According to r2SCAN+rVV10, Mo(110) with one in four surface atoms substituted by Ir (remark: the added element's arrangement is assumed) has a work function of 4.73 eV.